CdGa4Sb4Se (space group R3m) was studied in r2SCAN+rVV10, where its shear modulus G equals 30 GPa and its Young's modulus equals 76 GPa.
MnCo3Ga4 (space group P4/mmm) was studied in r2SCAN, where its shear modulus G equals 70 GPa and its Young's modulus equals 183 GPa.
Within r2SCAN+rVV10, trirutile-type lithium hexafluorogermanate is found to have a shear modulus G of 36 GPa and a Young's modulus of 91 GPa.
HfNbB3 (space group Cmcm, #63) was studied in PBEsol, where its shear modulus G equals 234 GPa and its Young's modulus equals 544 GPa.
Gd3InN (space group Pm-3m, #221) was studied in r2SCAN, where its shear modulus G equals 60 GPa and its Young's modulus equals 146 GPa.
gamma-copper(I) iodide (space group F-43m, #216) was studied in r2SCAN, where its shear modulus G equals 16 GPa and its Young's modulus equals 42 GPa.
Within r2SCAN, GdZrP (space group I4/mmm, #139) is found to have a shear modulus G of 53 GPa and a Young's modulus of 134 GPa.
Within r2SCAN+rVV10, Cu2BeSnTe4 (space group I-4, #82) is found to have a shear modulus G of 28 GPa and a Young's modulus of 71 GPa.
Within r2SCAN+rVV10, CaGeI4 (space group C2/m) is found to have a shear modulus G of 9 GPa and a Young's modulus of 22 GPa.
Ca6N3HCl2 (space group P-3m1, #164) was studied in r2SCAN+rVV10, where its shear modulus G equals 44 GPa and its Young's modulus equals 108 GPa.
Within r2SCAN, InO(OH) (indium oxyhydroxide) (space group Pmn21, #31) is found to have a shear modulus G of 67 GPa and a Young's modulus of 173 GPa.
In3AsS3 (space group Cm, #8) was studied in r2SCAN+rVV10, where its shear modulus G equals 15 GPa and its Young's modulus equals 39 GPa.
Within r2SCAN+U+rVV10, Tl2BaO2 (space group R-3m) is found to have a shear modulus G of 15 GPa and a Young's modulus of 40 GPa.
Hf6Co23 (space group Fm-3m) was studied in r2SCAN, where its shear modulus G equals 93 GPa and its Young's modulus equals 238 GPa.
SrAl2As2O7 (space group R32, #155) was studied in r2SCAN, where its shear modulus G equals 28 GPa and its Young's modulus equals 73 GPa.
Within r2SCAN, Cu2Mn3O8 (space group C2/m, #12) is found to have a shear modulus G of 76 GPa and a Young's modulus of 196 GPa.